{"compound": "GaAs(110) slab with a single H adsorbed on every top-layer As and a single OH on every top-layer Ga", "system": "band of the symmetric Mo-O stretch of O bonded to Mo (one mode per cell) at the reacting site after the step O-H* + MoO2Cl2 → O-MoO2Cl* + HCl, 1.4 nm² cell", "method": "DFT-PBEsol", "remark": "not checked against measurements; the product may have lower forms; rough, from few k-points", "in-plane IR intensity per cell (x + y) [km/mol]": 110}
{"compound": "gaseous ZrCl4(NMe3)", "system": "name: tetrachloro(trimethylamine)zirconium", "method": "binary-encounter-Bethe (BEB) theory on Hartree-Fock orbitals with an ωB97M-V threshold", "remark": "not checked against measurements", "total electron impact ionisation cross-section at 12 eV [Å²]": 0.178, "total electron impact ionisation cross-section at 15 eV [Å²]": 2.33}
{"compound": "amorphous In-Zn-O with In:Zn = 1:2", "system": "Zn atom (bonded to 4 O and 1 H; to 4 O without the defect; 1.79 Å from the defect) at interstitial H (charge -1; as H on metal; nearest metals Zn at 1.6 Å, Zn at 1.8 Å, Zn at 2.5 Å, In at 2.9 Å and Zn at 3.3 Å)", "method": "DFT (r2SCAN)", "remark": "such values missed their lab check; a learned potential made the glass; usually not the lowest form at this charge", "C_Q(⁶⁷Zn) [MHz]": 20.5, "η (EFG)": 0.71}
{"compound": "IrO2", "space_group": "P4_2/mnm, #136", "system": "La diffusion by exchange with a vacancy, on Ir's site, paired with a vacancy of Ir, rich limits set by the pure elements or spontaneous vacancies, ignoring other compounds", "method": "DFT (r2SCAN)", "remark": "this method missed its lab check; a structure wasn't relaxed in its final electronic state; diffusion in real samples may be far faster", "diffusion activation energy at the equilibrium vacancy concentration under Ir-rich conditions [eV]": 7.39, "diffusion activation energy at the equilibrium vacancy concentration under O-rich conditions [eV]": 4.53}
{"compound": "CH2C(O)CHC(O)O/Rh(100) adsorption system", "method": "r²SCAN+rVV10//rev-vdW-DF2", "remark": "the same calculation in rev-vdW-DF2 missed its lab check", "ΔEf (vs. CH4(g), H2O(g), H2(g)) [eV]": 4.03}
{"compound": "sapphire (Al2O3)", "system": "(Hf_Al + Zn_Al) complex, charge -1, spin 1/2, about C1 symmetry, nucleus: Hf with 6 O at 1.96 to 2.20 Å, part of the defect and with the most spin", "method": "r²SCAN on HSE06 geometries", "Voronoi spin population of the atom [electrons]": 0.645}
{"compound": "wurtzite ZnO", "space_group": "P6_3mc, #186", "system": "(S_O + V_O) complex, charge +1, spin 1/2, about Cs symmetry, nucleus: O with 4 Zn at 1.93 to 2.00 Å, 3.71 Å from the atom with the most spin, mean of 2 alike", "method": "DD-PBE0 on HSE06 geometries", "remark": "this charge is never the stable one", "isotropic ¹⁷O hyperfine constant A_iso [MHz]": -12.8, "uniaxial hyperfine constant b of the oxygen-17 nucleus (A∥ = a + 2b) [MHz]": -3.49, "CQ(¹⁷O) [MHz]": -0.87, "Voronoi spin population of the atom [electrons]": 0.022}
{"compound": "metal–ferroelectric–metal stack (P4mm PbTiO3 (001) film, IrO2 (110) electrodes with O termination, short-circuited)", "system": "11 cation planes thick, ending in PbO, rutile IrO2 strained to fit the film, single domain", "method": "TASK on r²SCAN+rVV10 geometries", "remark": "not checked against measurements; an electrode reconstructed; an interface reacted", "out-of-plane electric field E_film (negative if opposed to the polarization P) [MV/cm]": -2.5}